Simulation summary

amorphous InGaZnO₄ (a-InGaZnO₄), O atom (bonded to 1 In, 2 Ga and 1 Zn; 3.44 Å from the defect) at interstitial H (charge +1; as a hydroxyl; nearest metals Zn at 2.2 Å, Ga at 2.4 Å, In at 2.7 Å, Ga at 2.8 Å and In at 2.9 Å) by r2SCAN meta-GGA (remark: not checked against measurements; a learned potential made the glass; without the cell's charged background, about 0.2 eV higher per unit of positive charge; with the core hole its sign may differ) => initial-state O 1s binding-energy shift (relative to its element's mean in the defect-free film) 0.35 eV, initial-state O 1s binding-energy shift (relative to the same atom without the defect) 0.04 eV